With LDA, we obtain for Cd2LuSbO6 (C2/m) a calculated electronic band gap of 1.51 eV.
With PBEsol, we obtain for LiScZrCoCu2Al3 (Pm, #6) a N(E) within ~0.2 eV of E_F of 0.764 states/eV per atom.